DFT results

1. O₂Ti-II (001) in #60, 7.3 Å thick film: PBEsol EA 4.52 eV [measured: O2Ti (rutile, P42/mnm): electron affinity = 3.9 eV (approximate)]